Computed values

crystal, case, method, remark, result
gaseous RhF2(OH), name: difluoro(hydroxo)rhodium, CCSD(T)//ωB97X-D3(BJ), not checked against measurements; a ground state's spin is unsure, adiabatic ionization energy 10.58 eV
gaseous SnMe2(CH2SiMe3), name: dimethyl(trimethylsilylmethyl)tin, ωB97M-V//ωB97X-D3(BJ), not checked against measurements, adiabatic ionization energy 5.96 eV
gaseous Se(vinyl), name: vinylselenium, CCSD(T)//ωB97X-D3(BJ), not checked against measurements; a ground state's spin is unsure, adiabatic ionization energy (the cation is rearranged) 8.45 eV
gaseous AlH2(C2H4), name: (ethylene)dihydridoaluminium, ωB97M-V//ωB97X-D3(BJ), not checked against measurements, adiabatic ionization energy 6.75 eV
gaseous W(CO)2(PH3), name: dicarbonyl(phosphine)tungsten, r2SCAN-D4//ωB97X-D3(BJ), not checked against measurements; a ground state's spin is unsure, adiabatic ionization energy 7.19 eV
gaseous GeHF3, name: trifluorogermane, PBE0-D3(BJ)//ωB97X-D3(BJ), not checked against measurements, adiabatic ionization energy 13.03 eV; adiabatic electron affinity 0.68 eV; anion vertical detachment energy 2.96 eV
gaseous PtOCl2, name: dichlorooxoplatinum, ωB97M-V//ωB97X-D3(BJ), not checked against measurements; a ground state's spin is unsure, adiabatic ionization energy 10.03 eV; vertical electron affinity 3.66 eV; adiabatic electron affinity 3.89 eV
gaseous MoCl4Br, name: bromotetrachloromolybdenum, ωB97M-V//ωB97X-D3(BJ), not checked against measurements, adiabatic ionization energy 9.37 eV; vertical electron affinity 3.98 eV
gaseous AlH2(iPr), name: dihydrido(isopropyl)aluminium, r2SCAN-D4//ωB97X-D3(BJ), -, adiabatic ionization energy 8.12 eV
gaseous GeCl2(dmae), name: dichloro(2-dimethylaminoethoxo)germanium, ωB97M-V//ωB97X-D3(BJ), not checked against measurements, adiabatic ionization energy 5.84 eV
gaseous MoO3, name: molybdenum trioxide, r2SCAN-D4//ωB97X-D3(BJ), -, adiabatic ionization energy 10.89 eV
gaseous c-C4F6, name: hexafluorocyclobutene, r2SCAN-D4//ωB97X-D3(BJ), -, adiabatic ionization energy 10.71 eV
gaseous Pt(O2CH), name: (formato)platinum, B2GP-PLYP-D3(BJ)//ωB97X-D3(BJ), not checked against measurements, adiabatic ionization energy 8.53 eV; vertical electron affinity 1.67 eV; adiabatic electron affinity (the anion is rearranged) 2.44 eV; anion vertical detachment energy (the anion is rearranged) 2.89 eV
gaseous Mo(EtCp)2H, name: bis(ethylcyclopentadienyl)hydridomolybdenum, B2GP-PLYP-D3(BJ)//ωB97X-D3(BJ), not checked against measurements; a ground state's spin is unsure, adiabatic ionization energy 5.86 eV
gaseous Hf(OEt), name: ethoxohafnium, CCSD(T)//ωB97X-D3(BJ), not checked against measurements; spin-contaminated, adiabatic ionization energy 6.05 eV
gaseous GeHF2Cl, name: chlorodifluorogermane, B2GP-PLYP-D3(BJ)//ωB97X-D3(BJ), not checked against measurements, adiabatic ionization energy 11.98 eV; adiabatic electron affinity 0.94 eV; anion vertical detachment energy 3.14 eV